Calculated properties

At the r2SCAN+U+rVV10 level, C10H20MnO12 [P-1] shows a pressure coefficient of the band gap dE_g/dP of -42.0 meV/GPa, a calculated hydrostatic deformation potential of the gap (dE_g/dlnV) of 0.88 eV, a calculated change in the smallest direct energy gap per unit volumetric strain of 0.88 eV, a logarithmic derivative of the magnetic moment with respect to volume of 0.00 and a bulk modulus of 20.9 GPa.